Simulation summary

When Ba2TmInSe5 (space group Cmc21) is calculated with r²SCAN+rVV10, the rms displacement along one axis at 298 K (Ba) is 0.107 Å, the rms displacement along one axis at 298 K (Tm) is 0.097 Å, the rms displacement along one axis at 298 K (In) is 0.114 Å and the rms displacement along one axis at 298 K (Se) is 0.105 Å.
When Cs<sub>2</sub>UO<sub>2</sub>Cl<sub>4</sub> (cesium uranyl tetrachloride) (space group C2/m) is calculated with r²SCAN+rVV10, the rms displacement along one axis at 298 K (Cs) is 0.167 Å, the rms displacement along one axis at 298 K (U) is 0.136 Å, the rms displacement along one axis at 298 K (O) is 0.184 Å and the rms displacement along one axis at 298 K (Cl) is 0.173 Å.